Simulation summary

r²SCAN gives Ir2MoGa intermetallic (space group P4/mmm) a product of resistivity and electron mean free path along the least favourable axis of 12.0 ×10⁻¹⁶ Ω m².

r²SCAN predicts that FeSi-type PtGa has a compression modulus of 192 GPa.